First-principles data

1. cubic NaBaSrO6I (F-43m): mBJ CBM effective mass 0.66 m0
2. orthorhombic La2Au4Zn3Cd (C222): OFR2 (remark: doubtful: it includes the strain energy of another functional's geometry) mixing energy relative to LaAu2Zn2 and LaAu2Cd2 in the I4/mmm structure 9.418 meV atom⁻¹
3. rhombohedral W2TiSi2C5 (R3m), ε = +3% along [0001], all other strain components zero: DFT (r2SCAN) (remark: without LO-TO splitting) maximum zone-center phonon frequency (no LO-TO splitting) 751 cm⁻¹
4. orthorhombic GeSi5C6 (Pmm2): DFT (PBEsol) Hill-averaged shear modulus G_H 180.5 GPa, Young's modulus (Voigt–Reuss–Hill average) 423.1 GPa, Poisson's ratio ν_H in the Hill approximation 0.172, empirical Vickers hardness estimate 27.25 GPa, v_L (polycrystal) 11.06 km/s
5. orthorhombic CuSn5 (Cmmm): DFT (PBEsol) cell volume per atom 23.6 Å³ per atom
6. tetragonal CaMgS2 (P4/mmm): DFT (PBEsol) v_L (polycrystal) 6.965 km/s, speed of sound (shear waves, polycrystal) 4.148 km/s, Debye temperature Θ_D from the average sound velocity 503.0 K
7. tetragonal WNi4 (I4/m), ε = +2.4% along [110], all other strain components zero: PET-OMAD-S (machine-learned potential) (remark: without LO-TO splitting) maximum zone-center phonon frequency (no LO-TO splitting) 248 cm⁻¹
8. MoVB4 (P6/mmm): DFT (PBEsol) elastic constant C33 460.5 GPa, elastic constant C44 188.5 GPa, Drude ħω_p (rms average over x, y and z) 6.736 eV, basal-plane Drude plasma energy ħω_p 6.422 eV, Drude plasma frequency for light polarized along c 7.324 eV, ρ × λ (directional average) 6.628 10⁻¹⁶ Ω m²